DFT results

Within r²SCAN + SOC, Heusler InNi2Sc (remark: not checked against measurements) is found to have a squared Drude plasma energy of 28.6 eV².